Calculated properties

At the HSE06+rVV10 on r2SCAN+rVV10 geometries level, one Co atom on freestanding single-layer h-BN with an isolated B monovacancy (remark: the same calculation in r2SCAN+rVV10 missed its lab check) shows an E_bind at the most favourable binding site, free-atom reference, positive when bound of 7.97 eV, an energy of the transition state for crossing the sheet, with the free atom as zero of -7.02 eV, a lowest-energy-site energy with respect to an adatom on the pristine monolayer of -7.71 eV and an energy relative to an adatom on the pristine sheet at the transition state for passing through of -6.75 eV.